Ba2Zn3CdO6 [C2] was studied in DFT-r2SCAN, where its volume per atom equals 14 Å³ per atom.